Computed values

transition-state theory on optB88-vdW//r2SCAN+rVV10 (no better than guessing on published processes) gives the initial uptake of MoCl5 after the inhibitor aniline (100 Pa; a layer with a one-molecule gap in each cell wherever it stays) on bare Mo(110) versus amorphous Si3N4 with 4.3 F and 4.3 NH per nm² (precursor pressure at the surface 10 Pa) (remark: r2SCAN+rVV10 missed its lab check on sticking probabilities; first steps on ideal surfaces, not a film's selectivity; one patch of a glass that a learned potential made; the limits are for a further step that takes 1 s or no time; the slab has a lower form; this approach missed its lab check on selectivity; uptake on Mo(110) may be too high) a lower limit of log10 of the uptake rate on Mo(110) over that on fluorinated Si3N4 (250 °C) of 0.2, a lower limit of log10 of the uptake rate on Mo(110) over that on fluorinated Si3N4 (400 °C) of 0.8, a lower limit of log10 of the uptake rate on Mo(110) over that on fluorinated Si3N4 (550 °C) of 1.4, a upper limit of log10 of the uptake rate on Mo(110) over that on fluorinated Si3N4 (250 °C) of 3.1, a upper limit of log10 of the uptake rate on Mo(110) over that on fluorinated Si3N4 (400 °C) of 3.4 and a upper limit of log10 of the uptake rate on Mo(110) over that on fluorinated Si3N4 (550 °C) of 3.5.